Simulation summary

## Bi7 O18 Ta3 [C2/m]
r2SCAN results
energy above hull: 4 meV/atom
cohesive energy: 5.27 eV/atom
density: 9.33 g/cm³
formation energy with spin-orbit coupling: -1.902 eV/atom
experimental value: Bi7 O18 Ta3 (phase not stated): density 9.395 g/cm³ (from XRD lattice parameters)